[HSE03] Cu1 Hf6 Zn5 (space group Immm, #71), (0 0 1) surface plane, 13.8 Å thin film: mean density of states in a window of roughly ±0.2 eV centred on EF = 0.600 states/eV per atom
[TASK] Mg1 Mn1 Pt1 Rh1 (space group F-43m, #216), (1 1 0) surface plane, 4.3 Å thin film: mean density of states in a window of roughly ±0.2 eV centred on EF = 0.589 states/eV per atom, spin polarization around the Fermi energy = 50.98 %, maximum local spin moment = 4.193 μ_B
[optPBE-vdW] Au1 C1 Nb2 (space group R3m, #160): mean density of states in a window of roughly ±0.2 eV centred on EF = 0.696 states/eV per atom, ⟨vF⟩ = 3.765 10⁵ m/s
[r²SCAN] Co1 Ga1 Y1 (space group P-62m, #189), (10-10) surface plane, 6.0 Å thin film: mean density of states in a window of roughly ±0.2 eV centred on EF = 0.621 states/eV per atom
[WC] Zr2Sn (space group I4/mmm), (100) surface, 9.3 Å film: mean density of states in a window of roughly ±0.2 eV centred on EF = 1.270 states/eV per atom
[HSE] BaRhIn2, (001) film, about 8 Å thick, with Mg for the outermost In: mean density of states in a window of roughly ±0.2 eV centred on EF = 0.445 states/eV per atom
[vdW-DF3-opt2] Ti3Cu4Si2 (space group P-62m), (10-10) surface, 5.2 Å film: mean density of states in a window of roughly ±0.2 eV centred on EF = 0.964 states/eV per atom
[rev-vdW-DF2] As1 Ba1 Pd1 (space group P-6m2, #187), (11-20) surface plane, 10.8 Å thin film: mean density of states in a window of roughly ±0.2 eV centred on EF = 0.796 states/eV per atom
[WC] Nb2 Ti3 (space group I4/mmm, #139): mean density of states in a window of roughly ±0.2 eV centred on EF = 1.724 states/eV per atom
[SCAN+rVV10] Ir1 Pt1 Sn4 (space group P4/mmm, #123), (1 0 1) surface plane, 14.8 Å thin film: mean density of states in a window of roughly ±0.2 eV centred on EF = 0.277 states/eV per atom
[GGA-PBEsol] CuZnTe2 (space group P3m1), (11-20) surface, 8.3 Å film: mean density of states in a window of roughly ±0.2 eV centred on EF = 0.466 states/eV per atom
[optB88-vdW] Ge2 Hf1 Ta2 (space group P4/mbm, #127), (1 0 1) surface plane, 12.5 Å thin film: mean density of states in a window of roughly ±0.2 eV centred on EF = 0.474 states/eV per atom
[LDA] Te2 Ti1 (space group R-3m, #166), two-dimensional crystal, number of layers: 1: mean density of states in a window of roughly ±0.2 eV centred on EF = 0.483 states/eV per atom
[r²SCAN] Co6 Nb6 Ta1 (space group R-3m, #166), (10-11) surface plane, 8.4 Å thin film: mean density of states in a window of roughly ±0.2 eV centred on EF = 1.255 states/eV per atom
[r²SCAN] Hf2 N2 Ti1 (space group C2/m, #12), (0 0 1) surface plane, 5.6 Å thin film: mean density of states in a window of roughly ±0.2 eV centred on EF = 0.681 states/eV per atom
[LDA] Ni1 Sb1 Sn1 (space group R-3m, #166): mean density of states in a window of roughly ±0.2 eV centred on EF = 0.501 states/eV per atom
[HISS] In1 Pt4 (space group Imma, #74), (0 0 1) surface plane, 20.8 Å thin film: mean density of states in a window of roughly ±0.2 eV centred on EF = 0.448 states/eV per atom
[rev-vdW-DF2] Ir2 Pt1 (space group P-3m1, #164), (0001) surface plane, 13.4 Å thin film: mean density of states in a window of roughly ±0.2 eV centred on EF = 1.475 states/eV per atom
[rMS-RPBEl] TaMn, (110) film, about 13 Å thick, with Ru for the outermost Mn: mean density of states in a window of roughly ±0.2 eV centred on EF = 0.447 states/eV per atom
[v2-sregTM] Ag4 Sr1 (space group I4/mmm, #139): mean density of states in a window of roughly ±0.2 eV centred on EF = 0.369 states/eV per atom
[r2SCAN+SOC] ScZr4N5 (space group I4/m), (110) surface, 20.3 Å film: mean density of states in a window of roughly ±0.2 eV centred on EF = 0.279 states/eV per atom
[LDA+SOC] UNi2In (space group Fm-3m): mean density of states in a window of roughly ±0.2 eV centred on EF = 1.455 states/eV per atom
[rev-vdW-DF2] NbIr (space group Pmma), (100) surface, 13.7 Å film: mean density of states in a window of roughly ±0.2 eV centred on EF = 0.643 states/eV per atom
[HSE] Al1 Cu3 (space group P3m1, #156): mean density of states in a window of roughly ±0.2 eV centred on EF = 0.240 states/eV per atom